{"compound": "bond scission of adsorbed CH2CCH that gives CH2* and CHC* on the Si-terminated (111) surface of NiSi2", "method": "harmonic transition-state theory on r²SCAN+rVV10//rev-vdW-DF2", "remark": "the same calculation in rev-vdW-DF2 missed its lab check on barriers", "log10 of the forward rate constant in s⁻¹ (200 °C)": -9.5, "log10 of the forward rate constant in s⁻¹ (300 °C)": -5.3, "log10 of the forward rate constant in s⁻¹ (400 °C)": -2.4, "log10 of the backward rate constant in s⁻¹ (300 °C, per site at unit coverages)": 4.1}
{"compound": "monoclinic HfO2", "space_group": "P2_1/c", "system": "pair made of a native O interstitial and a native O interstitial, charge -1, spin 1/2, about C1 symmetry, nucleus: Hf with 7 O at 2.05 to 2.25 Å, 3.02 Å from the atom with the most spin", "method": "PBEsol on HSE06 geometries", "remark": "this charge is never the stable one; the isotropic part lacks core polarization", "isotropic ¹⁷⁷Hf hyperfine coupling a [MHz]": -9.26, "axial ¹⁷⁷Hf hyperfine coupling b (A∥ = a + 2b) [MHz]": -0.29}
{"compound": "gaseous TaCl3(NEtMe)⁺", "system": "cation of: trichloro(ethylmethylamido)tantalum", "method": "ωB97M-V//ωB97X-D3(BJ)", "ground-state spin multiplicity": 1}
{"compound": "gaseous [WBr5]2", "method": "ωB97M-V//PBE0-D3(BJ)", "remark": "a ground state's spin is unsure", "energy of the broken-symmetry singlet relative to the triplet [kJ/mol]": 0.9}